DFT results

Q: What does r²SCAN give for CaAgTeF in P4/nmm?
A: The unit cell dimension a is 4.152 angstrom, the c-axis lattice parameter is 9.678 angstrom, the theoretical density is 5.862 g/cm^3, the mean nearest-neighbour distance is 2.654 angstrom and the average distance d_avg from Ag to the 8 nearest atoms is 2.919 angstrom.

Task: estimate the r²SCAN result for the point defect Nb_{Ta} in tantalum iridium boride (Ta2Ir6B) in Fm-3m (1 in 8).
Answer: unit cell dimension a 7.995 angstrom, mean dopant-site bond length (CN = 12) 2.833 angstrom and atomic volume change ΔΩ/Ω0 0.004 %